compound & space group & method & result \\
\hline
trigonal ScAlTeO$_6$ & P$\bar{3}$1c & DFT-r2SCAN & field gradient Vzz (Sc) -0.85 ×10²¹ V/m²; field gradient's asymmetry (Sc) 0.00; quadrupole coupling size (Sc) 4.51 MHz; highest NQR line (Sc) 0.966 MHz; field gradient Vzz (Al) 0.53 ×10²¹ V/m²; field gradient's asymmetry (Al) 0.00 \\
monoclinic C$_{11}$H$_{15}$Cl$_2$NO$_2$ & P2$_1$ & r2SCAN+rVV10 & field gradient Vzz (N) 2.07 ×10²¹ V/m²; field gradient's asymmetry (N) 0.44; quadrupole coupling size (N) 1.02 MHz; highest NQR line (N) 0.878 MHz \\
rhombohedral Y$_2$MnFe & R3m & r2SCAN+rVV10 & field gradient Vzz (Mn) 2.68 ×10²¹ V/m²; field gradient's asymmetry (Mn) 0.00; quadrupole coupling size (Mn) 21.4 MHz; highest NQR line (Mn) 6.41 MHz; field gradient Vzz (Fe) 1.83 ×10²¹ V/m²; field gradient's asymmetry (Fe) 0.00 \\
orthorhombic La$_5$Si$_2$Bi$_2$ & Cmce & r2SCAN+rVV10 & field gradient Vzz (Si) 3.16 ×10²¹ V/m²; field gradient's asymmetry (Si) 0.11; field gradient Vzz (Bi) 12.0 ×10²¹ V/m²; field gradient's asymmetry (Bi) 0.16; quadrupole coupling size (Bi) 123 MHz; highest NQR line (Bi) 20.4 MHz \\
CrFeRu2 & Amm2 & DFT-r2SCAN & field gradient Vzz (Cr) 1.73 ×10²¹ V/m²; field gradient's asymmetry (Cr) 0.59; quadrupole coupling size (Cr) 6.26 MHz; highest NQR line (Cr) 3.31 MHz; field gradient Vzz (Fe) 3.30 ×10²¹ V/m²; field gradient's asymmetry (Fe) 0.46 \\
monoclinic La$_5$Zn$_5$Ga$_2$ & C2/m & DFT-r2SCAN & field gradient Vzz (Ga) 1.85 ×10²¹ V/m²; field gradient's asymmetry (Ga) 0.14; quadrupole coupling size (Ga) 7.65 MHz; highest NQR line (Ga) 3.84 MHz \\
Nd3CuGeSe7 & P63 & r2SCAN+rVV10 & field gradient Vzz (Cu) 7.29 ×10²¹ V/m²; field gradient's asymmetry (Cu) 0.00; quadrupole coupling size (Cu) 38.8 MHz; highest NQR line (Cu) 19.4 MHz; field gradient Vzz (Ge) -1.89 ×10²¹ V/m²; field gradient's asymmetry (Ge) 0.00 \\
monoclinic KMgInAs$_2$ & C2/m & r2SCAN+rVV10 & field gradient Vzz (K) -1.89 ×10²¹ V/m²; field gradient's asymmetry (K) 0.28; quadrupole coupling size (K) 2.76 MHz; highest NQR line (K) 1.40 MHz; field gradient Vzz (Mg) 0.85 ×10²¹ V/m²; field gradient's asymmetry (Mg) 0.61 \\
rhombohedral MnZn$_6$ & R$\bar{3}$m & DFT-r2SCAN & field gradient Vzz (Mn) -1.80 ×10²¹ V/m²; field gradient's asymmetry (Mn) 0.00; quadrupole coupling size (Mn) 14.4 MHz; highest NQR line (Mn) 4.32 MHz \\
tetragonal Ta$_5$Cr$_4$Al & P4/mmm & DFT-r2SCAN & field gradient Vzz (Al) -0.51 ×10²¹ V/m²; field gradient's asymmetry (Al) 0.00; quadrupole coupling size (Al) 1.82 MHz; highest NQR line (Al) 0.546 MHz \\
rhombohedral YInPo$_2$ & R$\bar{3}$m & r2SCAN+rVV10 & field gradient Vzz (Y) -0.78 ×10²¹ V/m²; field gradient's asymmetry (Y) 0.00; field gradient Vzz (In) -0.92 ×10²¹ V/m²; field gradient's asymmetry (In) 0.00; quadrupole coupling size (In) 17.1 MHz; highest NQR line (In) 2.85 MHz \\
LaNiPdAl5 & Imm2 & DFT-r2SCAN & field gradient Vzz (La) 13.5 ×10²¹ V/m²; field gradient's asymmetry (La) 0.02; quadrupole coupling size (La) 67.0 MHz; highest NQR line (La) 14.4 MHz; field gradient Vzz (Ni) 1.44 ×10²¹ V/m²; field gradient's asymmetry (Ni) 0.72 \\